compound; functional; remark; ΔE for moving the solute from its most stable bulk Rh site to the segregation site (negative = downhill) [eV]
N diffusion along the Rh Σ5(001) twist GB (fcc); RPBE; the same calculation in r2SCAN missed its lab check; -0.93